Simulation summary

nickel monosilicide in Pnma (MnP-type structure, axes b < a < c, in biaxial tension in (001), equal strains in the plane, free along its normal) was studied in PBEsol (remark: not checked against measurements; the structure may change to another form before the highest stress; not well converged with the k-mesh, so an early peak may not be real), where its biaxial σ_ideal (true stress, first peak) equals 15.6 GPa and its biaxial engineering strain ε_peak corresponding to the peak stress equals 14.5 %. Within r2SCAN+rVV10, butanal adsorbed on Mo(110), with half a layer of O in threefold hollows (2×1) (coverage 0.89 per nm², intact) is found to have a d_min(C_ads-Mo_surf) of 2.37 Å, a d_min(O_ads-Mo_surf) of 2.06 Å, a largest Δd(C-O) on adsorption of 0.193 Å and a largest adsorption-induced change in C-C bond length of 0.012 Å.